Computed values

[LC-ωPBE-D3(BJ)/SMD//B3LYP-D4 with no outer waters] aqueous conversion of [Zn(C4H4O6)(H2O)5] (octahedral, singlet, ligand bound by 1 carboxyl O, protonated at alcohol O ×2) to [Zn(C4H4O6)(H2O)4] (octahedral, singlet, ligand bound by 2 carboxyl O, protonated at alcohol O ×2), balanced by liquid water; ligand, in any protonation state: L-tartrate (remark: not checked against measurements): standard Gibbs energy change (ΔG°, 25 °C) = 0.3 kJ/mol
[LC-ωPBE-D3(BJ)/SMD//B3LYP-D4 with no outer waters] the aqueous conversion of [Cr(OH)(H2O)4]⁺ (square pyramidal, quintet) to [Cr(OH)(H2O)3]⁺ (square planar, quintet), balanced by liquid water (remark: not checked against measurements): standard Gibbs energy change (ΔG°, 25 °C) = 1.9 kJ/mol